Simulation summary

gas-phase ion-pair formation e⁻ + SiMe3(NiPr2) → SiMe2(NiPr2)⁺ + CH3⁻ + e⁻
functional: PBE0-D3(BJ)//ωB97X-D3(BJ)
remark: not checked against measurements
thermochemical threshold energy at 0 K: 9.02 eV

gas-phase ion-pair formation e⁻ + TaCl4(dmp) → TaCl3(dmp)⁺ + Cl⁻ + e⁻, dmp: 3-dimethylaminopropyl
functional: B2GP-PLYP-D3(BJ)//ωB97X-D3(BJ)
remark: not checked against measurements
thermochemical threshold energy at 0 K: 6.34 eV

gas-phase reaction Hf(N(CH3)2)3Cp + C6H5OH → Hf(OC6H5)(N(CH3)2)3 + CpH, second reactant: a molecular model of a phenolic hydroxyl; surface modeled: an oxidised carbon mask, or a resist
functional: ωB97M-V//ωB97X-D3(BJ)
Eckart tunneling factor at the highest transition state (100 °C): 2.2
Eckart tunneling factor at the highest transition state (200 °C): 1.6
Eckart tunneling factor at the highest transition state (300 °C): 1.4
Eckart tunneling factor at the highest transition state (400 °C): 1.3

gas-phase EI fragmentation FeF2(CO) + e⁻ → [FeF(CO)]⁺ + F + 2e⁻
functional: ωB97M-V//ωB97X-D3(BJ)
remark: not checked against measurements
thermochemical threshold energy at 0 K: 12.82 eV